Simulation summary

| Crystal | Space group | Theory | Formation energy per atom [eV/atom] |
|---|---|---|---|
| Fe₂Ag₇O₂Cl₉ | Immm, No. 71 | r²SCAN+U+rVV10 | -0.82 |